Computed values

Formula, Space group, Case, Theory, Remark, Formation energy [eV per atom]
orthorhombic Ni₅Si, "Cmmm, No. 65", -, PET-OMat-S (machine-learned potential), -, -0.28
rhombohedral RbYSe₂, "R3̄m, No. 166", -, HSE06 hybrid DFT, doubtful: it includes the strain energy of another functional's geometry, -1.97
Ag2HgGeSe2Te2, Ama2, -, HSE06 hybrid DFT, doubtful: it includes the strain energy of another functional's geometry, -0.15
La4SnTe4, C2/m, -, PET-OMAD-S (machine-learned potential), -, -1.21
monoclinic Ag₅Cu₃, "P2/m, No. 10", -, r2SCAN+SOC, doubtful: it includes the strain energy of another functional's geometry, 0.08
tetragonal BeHgSiSe₄, "I4̄, No. 82", -, r2SCAN meta-GGA, -, -0.54
trigonal BaCr₂GaO₈, "P3̄, No. 147", ferromagnetically ordered, TM, doubtful: it includes the strain energy of another functional's geometry, -2.04
tetragonal K₄Zn₄As₂BiSb, "I4mm, No. 107", -, OFR2, doubtful: it includes the strain energy of another functional's geometry, -0.40
orthorhombic Fe₂Pd₃Ni₃, "Pmmm, No. 47", -, MACE-MPA-0 (machine-learned potential), -, -0.05
tetragonal WCo₃Al₂, "P4/mmm, No. 123", -, HSE06 hybrid DFT, doubtful: it includes the strain energy of another functional's geometry, -0.16
orthorhombic TaCo₂Pd, "Pmmn, No. 59", -, PET-OMat-S (machine-learned potential), -, -0.20
PtRhNi, P3m1, -, r2SCAN meta-GGA, -, 0.03
tetragonal WRu₅Si₄, "P4/mmm, No. 123", -, r2SCAN+rVV10, doubtful: it includes the strain energy of another functional's geometry, -0.54
monoclinic LaY₃Si₄, "Cm, No. 8", ordered Cm structure with 39% unlike-atom pairs, HSE06 hybrid DFT, doubtful: it includes the strain energy of another functional's geometry, -0.87
trigonal Hf₆GeAs₂, "P3, No. 143", -, MACE-MPA-0 (machine-learned potential), -, -0.72
ScWB2, Amm2, -, RPA@r2SCAN, -, -0.55
Na2MgZrSeS3, C2/m, C2/m order with 44% unlike pairs, DFT (PBEsol), -, -1.42
hexagonal NbAuAl, "P6₃/mmc, No. 194", -, HSE06 hybrid DFT, -, -0.33
cubic Ti₂CoMg, "F4̄3m, No. 216", -, DFT-LDA, doubtful: it includes the strain energy of another functional's geometry, 0.15
monoclinic ScMgAg₂Au₃, "C2, No. 5", -, HSE06 hybrid DFT, -, -0.38
monoclinic Ca₂Pb₃O₈, "C2/m, No. 12", -, r2SCAN meta-GGA, -, -1.75
rhombohedral LaInSe₂, "R3m, No. 160", -, r2SCAN meta-GGA, -, -1.53
monoclinic Pt₃S₄, "C2/m, No. 12", -, r2SCAN+rVV10, -, -0.28
rhombohedral Ga₄Sb₃As₇, "R3, No. 146", -, DFT-LDA, doubtful: it includes the strain energy of another functional's geometry, 0.01
hexagonal Hf₄InC₂As, "P6̄m2, No. 187", -, DFT-LDA, -, -0.92
cubic Be₆CdHgTe₈, "F4̄3m, No. 216", -, DFT-LDA, -, -0.29
triclinic Li₂SnI₄, "P1, No. 1", ordered P1 structure with 62% unlike-atom pairs, PET-OMAD-S+D3(BJ) (machine-learned potential), -, -1.20
tetragonal VCo₂Pt, "P4/mmm, No. 123", -, SevenNet-0 (machine-learned potential), -, -0.27
tetragonal CrPt₄AuP, "P4/mmm, No. 123", -, AM05, doubtful: it includes the strain energy of another functional's geometry, -0.25
monoclinic Ge₄Se₃Te, "Pm, No. 6", -, r2SCAN+rVV10, -, -0.15
tetragonal La₂Cu₂Se₅, "P4₂/m, No. 84", -, BEEF-vdW, -, -1.11
Mg2In2S3Te2, P-3m1, -, r2SCAN+D3(BJ), -, -1.01